γ-potassium carbonate | DFT-r2SCAN | RMS atomic displacement (K, a axis, 298 K) 0.128 angstrom | rms displacement u$_{rms}$ of K along [010] at T = 298 K 0.137 angstrom | rms displacement of K along c at 298 K 0.159 angstrom | RMS atomic displacement (C, a axis, 298 K) 0.104 angstrom | rms displacement u$_{rms}$ of C along [010] at T = 298 K 0.112 angstrom | rms displacement of C along c at 298 K 0.123 angstrom
SnV3O8 (space group P1) | r²SCAN+U | RMS atomic displacement (O, a axis, 298 K) 0.072 angstrom | rms displacement u$_{rms}$ of O along [010] at T = 298 K 0.068 angstrom | rms displacement of O along c at 298 K 0.071 angstrom